Computed values

r²SCAN gives Cu₂Ca₂Si₃ (Cmcm) a mean Bader basin volume (Ca) of 13.0 Å³, a mean Bader basin volume (Cu) of 15.7 Å³ and a mean Bader basin volume (Si) of 22.5 Å³.
r²SCAN predicts that PdYCa (I4mm) has a mean Bader basin volume (Ca) of 17.3 Å³, a mean Bader basin volume (Y) of 28.3 Å³ and a mean Bader basin volume (Pd) of 36.4 Å³.
r²SCAN+rVV10 predicts that MgBaSiSe₄ (P2₁/m) has a mean Bader basin volume (Ba) of 27.8 Å³, a mean Bader basin volume (Mg) of 6.8 Å³, a mean Bader basin volume (Si) of 7.9 Å³ and a mean Bader basin volume (Se) of 36.0 Å³.
r²SCAN+U gives MnLiF₅ (Pmmn) a mean Bader basin volume (Li) of 3.2 Å³, a mean Bader basin volume (Mn) of 6.2 Å³ and a mean Bader basin volume (F) of 15.2 Å³.
r²SCAN+rVV10 predicts that GdNHBr (P63mc) has a mean Bader basin volume (Gd) of 16.5 Å³, a mean Bader basin volume (N) of 17.6 Å³, a mean Bader basin volume (H) of 3.4 Å³ and a mean Bader basin volume (Br) of 32.5 Å³.
r²SCAN+rVV10 predicts that C₁₉H₁₂O₂S (P-1) has a mean Bader basin volume (C) of 10.1 Å³, a mean Bader basin volume (H) of 6.3 Å³, a mean Bader basin volume (O) of 17.9 Å³ and a mean Bader basin volume (S) of 23.5 Å³.
r²SCAN predicts that AlNi₁₂Fe₃ (P4/mmm) has a mean Bader basin volume (Fe) of 10.1 Å³, a mean Bader basin volume (Ni) of 11.6 Å³ and a mean Bader basin volume (Al) of 5.0 Å³.
r²SCAN gives NiAl5 (P4/mmm) a mean Bader basin volume (Ni) of 19.0 Å³ and a mean Bader basin volume (Al) of 13.7 Å³.
r²SCAN+U predicts that Ba3CrPu2O9 (P3m1) has a mean Bader basin volume (Ba) of 23.0 Å³, a mean Bader basin volume (Cr) of 7.9 Å³, a mean Bader basin volume (Pu) of 14.6 Å³ and a mean Bader basin volume (O) of 13.5 Å³.
r²SCAN+rVV10 gives RhBa₆O₂ (C2/m) a mean Bader basin volume (Ba) of 50.4 Å³, a mean Bader basin volume (Rh) of 43.5 Å³ and a mean Bader basin volume (O) of 20.9 Å³.
r²SCAN predicts that titanium(III) sulfide (C2/m) has a mean Bader basin volume (Ti) of 9.2 Å³ and a mean Bader basin volume (S) of 23.0 Å³.
r²SCAN+rVV10 predicts that NbCs₂Br₅Cl (I4mm) has a mean Bader basin volume (Cs) of 36.6 Å³, a mean Bader basin volume (Nb) of 13.1 Å³, a mean Bader basin volume (Br) of 36.5 Å³ and a mean Bader basin volume (Cl) of 32.0 Å³.
r²SCAN+U predicts that CrSe₃O₈H (Pnma) has a mean Bader basin volume (Cr) of 7.6 Å³, a mean Bader basin volume (H) of 2.7 Å³, a mean Bader basin volume (Se) of 16.8 Å³ and a mean Bader basin volume (O) of 15.7 Å³.
r²SCAN predicts that Pt₃Sc₂Si₂ (Pbam) has a mean Bader basin volume (Sc) of 10.4 Å³, a mean Bader basin volume (Pt) of 22.6 Å³ and a mean Bader basin volume (Si) of 11.8 Å³.
r²SCAN gives Ca3Mg2Ni2As4 (P-3m1) a mean Bader basin volume (Ca) of 13.9 Å³, a mean Bader basin volume (Mg) of 6.3 Å³, a mean Bader basin volume (Ni) of 18.1 Å³ and a mean Bader basin volume (As) of 34.7 Å³.
r²SCAN predicts that Ag2ZrIn (Fm-3m) has a mean Bader basin volume (Ag) of 20.9 Å³, a mean Bader basin volume (Zr) of 15.4 Å³ and a mean Bader basin volume (In) of 20.0 Å³.
r²SCAN predicts that Rh₂TiMg (P4/mmm) has a mean Bader basin volume (Mg) of 5.2 Å³, a mean Bader basin volume (Ti) of 9.0 Å³ and a mean Bader basin volume (Rh) of 22.3 Å³.
r²SCAN gives MgIn (P4/mmm) a mean Bader basin volume (Mg) of 8.2 Å³ and a mean Bader basin volume (In) of 37.1 Å³.
r²SCAN+rVV10 gives CdMgSrBr₆ (P-31c) a mean Bader basin volume (Sr) of 19.9 Å³, a mean Bader basin volume (Mg) of 5.9 Å³, a mean Bader basin volume (Cd) of 16.8 Å³ and a mean Bader basin volume (Br) of 38.5 Å³.
r²SCAN gives RhHoSr₃O₆ (R-3c) a mean Bader basin volume (Sr) of 16.2 Å³, a mean Bader basin volume (Ho) of 13.6 Å³, a mean Bader basin volume (Rh) of 11.5 Å³ and a mean Bader basin volume (O) of 13.7 Å³.
r²SCAN+rVV10 predicts that C₁₂H₁₈MoN₆O₃ (R-3) has a mean Bader basin volume (Mo) of 9.8 Å³, a mean Bader basin volume (C) of 9.6 Å³, a mean Bader basin volume (O) of 17.2 Å³, a mean Bader basin volume (N) of 11.8 Å³ and a mean Bader basin volume (H) of 5.7 Å³.
r²SCAN+rVV10 gives Rb3AgPu2Se6 (C2/m) a mean Bader basin volume (Rb) of 28.1 Å³, a mean Bader basin volume (Ag) of 21.5 Å³, a mean Bader basin volume (Pu) of 20.2 Å³ and a mean Bader basin volume (Se) of 35.8 Å³.
r²SCAN+rVV10 gives MgRb₄As₂ (R-3m) a mean Bader basin volume (Rb) of 34.7 Å³, a mean Bader basin volume (Mg) of 16.4 Å³ and a mean Bader basin volume (As) of 67.3 Å³.
r²SCAN gives Hf2(CN2)N2 (P-3m1) a mean Bader basin volume (Hf) of 10.9 Å³, a mean Bader basin volume (C) of 6.9 Å³ and a mean Bader basin volume (N) of 14.3 Å³.